Calculated properties

formula; space group; system; theory; remark; result
SnCoCuS4; Imma; -; HSE12s; -; calculated min. direct gap 1.426 eV
Ir3Al; I4/mcm; -; r²SCAN; -; "lattice parameter a 5.245 Å; c-axis length 8.190 Å; mass per unit volume 17.79 g/cc; avg. NN distance rNN 2.536 Å; minimum distance from Ir to its nearest neighbors 2.507 Å; maximum first-shell bond length around iridium 3.052 Å"
CaSrNI; R3m; -; PBEsol; -; "polycrystalline shear modulus in the Voigt-Reuss-Hill approximation 30.76 GPa; aggregate Young's modulus Y (VRH) 76.79 GPa; energy relative to the R-3m phase -0.30 meV per atom; Poisson's ratio (Voigt–Reuss–Hill average) 0.248; longitudinal wave velocity of the polycrystalline aggregate 4.452 km/s"
ordered Zr0.5Ti1.5B; P1; P1 order with 46% unlike pairs; HISS; -; density of electronic states g(E) within roughly 0.4 eV on either side of the Fermi level 0.431 states/eV per atom
Cr2Nb2TaN5; Imm2; -; MACE-MPA-0 (machine-learned potential); -; cell volume per atom 10.1 Å^3/atom
Cu2CoLa6Ba3; P-31c; -; PBEsol; -; cell volume per atom 36.0 Å^3/atom
NiPtGeSi; Pm; -; BLYP; -; density of electronic states g(E) within roughly 0.2 eV on either side of the Fermi level 0.321 states/eV per atom
GaCrV2O6; R3; -; vdW-DF-C09; -; magnetic moment 0.10 Bohr magnetons per atom
ordered Sn0.5Ge0.5GaP2; Fmm2; on the lattice of SnIn2GeP4; LDA; -; density of electronic states g(E) within roughly 0.2 eV on either side of the Fermi level 0.299 states/eV per atom
GaScGe; Cmcm; on the lattice of ScSiGe; SOGGA; -; density of electronic states g(E) within roughly 0.2 eV on either side of the Fermi level 0.389 states/eV per atom
Ga2CuPS2; I-4m2; -; r²SCAN; -; direction-averaged hole mass mh (harmonic mean) 0.405 mₑ
ordered InP0.5As0.5; Pm; +0.5% biaxial strain in the (100) plane; r²SCAN; -; "lattice parameter a 7.327 Å; unit cell dimension b 4.269 Å; c-axis length 10.45 Å; mass per unit volume 5.115 g/cc; avg. NN distance rNN 2.584 Å; minimum distance from P to its nearest neighbors 2.557 Å"
C5H10N2Te2; C2/c; -; HSE06+D3(BJ); -; calculated band-gap energy 2.15 eV
ordered Hf0.2Zr0.8Zn; P4/mmm; -1.6% uniaxial strain along [100]; vdW-DF; -; density of electronic states g(E) within roughly 0.2 eV on either side of the Fermi level 0.301 states/eV per atom
ordered Ga0.25Al0.75P; Pmm2; -1.5% biaxial strain in the (100) plane; HSE06; -; calculated min. direct gap 2.080 eV
Cu2Fe; Fmmm; +1.5% biaxial strain in the (001) plane, other dimensions held; r²SCAN; not the ground state; "density of electronic states g(E) within roughly 0.4 eV on either side of the Fermi level 0.795 states/eV per atom; largest local spin magnetic moment μ_spin 2.826 μB"